With rVV10, we obtain for Mg₄N₆PSb (No. 8) a CBM effective mass of 0.31 m₀. With DFT-PBEsol, we obtain for C₂HfSi (No. 8) a CBM effective mass of 0.39 m₀. Calculations on AsOsSb (No. 31) with DFT-r2SCAN yield a CBM effective mass of 0.72 m₀. Calculations on F₃KLi₂ (No. 139) with r²SCAN+D3(BJ) yield a CBM effective mass of 0.62 m₀.